Computed values

According to DFT (r2SCAN), PaBa₂P₃ (C2/m) has a heat of formation of -1.38 eV/atom.
According to HSEsol, Ga₂GeTe (I-42d) has a heat of formation of -0.23 eV/atom.
At the r²SCAN+rVV10 level, SnZrTe₃ (Pnma) shows a heat of formation of -0.72 eV/atom.
At the DFT (r2SCAN) level, Hf₃₆Si₁₇C₁₈Sb (P-6m2) shows a heat of formation of -0.84 eV/atom.
At the DFT (r2SCAN) level, spinel Sc₂MgSe₄ shows a heat of formation of -1.83 eV/atom.
At the DFT (r2SCAN) level, BaSe₃ (P-42₁m) shows a heat of formation of -1.24 eV/atom.
At the DFT (r2SCAN) level, Al₂Ru₂LaB (P4/mmm) shows a heat of formation of -0.68 eV/atom.
According to r²SCAN0, CrAl₇Y₈O₂₄ (P-1) has a heat of formation of -3.66 eV/atom.
At the DFT (r2SCAN) level, CaCu5-type Cu₅Sr shows a heat of formation of -0.05 eV/atom.
According to r²SCAN+rVV10, Pb₄AgBa (Cmcm) has a heat of formation of -0.29 eV/atom.
At the DFT (r2SCAN) level, NiErSi (Pnma) shows a heat of formation of -0.88 eV/atom.
At the HSEsol level, Cd₈Si₈CSb₁₅ (C2) shows a heat of formation of 0.10 eV/atom.